Simulation summary

Formula & Case & Functional & Remark & Correlation energy U including structural relaxation [eV] \\
\hline
low-density a-InGaZnO4 (4.75 g/cm³) with interstitial O & peroxo site, q = 0 geometry: d(O–Ga) = 1.90 and 1.95 Å, d(O′–Zn) = 2.07 Å, d(O′–In) = 2.33 Å & HSE06 hybrid DFT & a learned potential made the glass; not checked against measurements, and a related check on crystals missed; a single hole may be bound too weakly; one site in one model & -0.36 \\